MnRh in Pm-3m | DFT (r2SCAN) | mass per unit volume: 9.38 g/cm^3 | energy of cohesion: 4.75 eV per atom | DOS at the Fermi level: 0.812 per eV per atom
Heusler Ni2MnSb in Fm-3m, no. 225 | DFT (r2SCAN) | mass per unit volume: 8.91 g/cm^3 | decomposition energy ΔEd (compound minus competing phases): 109 meV/atom | energy of cohesion: 3.96 eV per atom | DOS at the Fermi level: 0.51 per eV per atom
LaCoFeO6 (lanthanum cobalt iron oxide) in P312, no. 149 | DFT (r2SCAN) | mass per unit volume: 5.43 g/cm^3 | energy of cohesion: 5.32 eV per atom
Cr3WO6 (chromium tungsten oxide) in R-3, no. 148 | r²SCAN+U | mass per unit volume: 7.08 g/cm^3 | decomposition energy ΔEd (compound minus competing phases): 65 meV/atom